Simulation summary

HSE06-D3(BJ)//r2SCAN+rVV10 gives the etch step (*N)2ZrF2 + HF(g) + H2O(g) → (*N)ZrF3 + *NH + H2O(g) (HF breaking the Zr-N back bond, with H2O as the proton's relay; once the site has reacted with 1 HF; Zr in place of the reacting Si atom; the site also has a dative bond to *NH; the site also has a dative bond to *NH2) on β-Si3N4(0001) surface with 6.0 NH2 groups and 6.0 NH groups per nm² (cell area 1.50 nm²) a calculated gap of the thin slab with its surface states (before the step) of 4.49 eV, a highest occupied level of the slab (before the step, relative to vacuum) of -5.35 eV and a lowest unoccupied level of the slab (before the step, relative to vacuum) of -0.86 eV.